Calculated properties

Calculations on KBi2CuS4 in Cmc21, No. 36 with r2SCAN meta-GGA yield an enthalpy of formation of -0.65 eV/atom. With r2SCAN meta-GGA, we obtain for Dy2MgSnO6 in P21/c, No. 14 an enthalpy of formation of -3.13 eV/atom. With r2SCAN+rVV10, we obtain for ScIn3Te6 in R3 an enthalpy of formation of -0.59 eV/atom. Calculations on TiTe3 in P21/m, No. 11 with r2SCAN+rVV10 yield an enthalpy of formation of -0.58 eV/atom.